Simulation summary

Task: estimate the r²SCAN result for the magnesium-titanium pair (Mg_Hf–Ti_Hf) in baddeleyite-type hafnium dioxide (charge state -2) (remark: such values missed their lab check, which had only other elements).
Answer: initial-state shift in Hf 4f core-electron binding energy (ΔCEBE) from its perfect-crystal value, for a single atom 2.7 Å from the defect center -0.45 eV